First-principles data

formula	space group	case	method	remark	result
SiGe(10-10) slab	R-3m	6.9 Å film, hydrogen-capped	DFT (PBEsol)	-	valence band maximum below the vacuum level 4.8 eV
TaMoS2Se2	R3m	Ta_Mo (q = 0) center, 24-atom cell, from the pure elements	optB88-vdW	doubtful: it includes the strain energy of another functional's geometry	formation energy -0.6 eV